First-principles data

Al6Ca2Zn in C2/m, no. 12
functional: r²SCAN+SOC
density of states within about 0.2 eV of the Fermi energy: 0.345 states/eV per atom